{"compound": "TaCl5 adsorbed on bare TiN(111), ending in Ti", "system": "coverage 1.08 per nm², intact", "method": "rev-vdW-DF2", "remark": "at best metastable, as a reacted form is lower in r2SCAN+rVV10", "shortest bond from adsorbate Ta to surface Ti [angstrom]": 2.65}